| crystal | method | remark | rate per path of hopping on the terrace (25 °C) [s⁻¹] | rate per path of hopping on the terrace (100 °C) [s⁻¹] | rate per path of hopping on the terrace (250 °C) [s⁻¹] | rate per path of hopping on the terrace (400 °C) [s⁻¹] |
|---|---|---|---|---|---|---|
| single Co atom adsorbed at a close-packed step of Cu(100) | transition-state theory on RPBE with r2SCAN+rVV10's prefactor | the same calculation in r2SCAN+rVV10 missed its lab check on barriers | 740 | 66000 | 1.1e+07 | 1.9e+08 |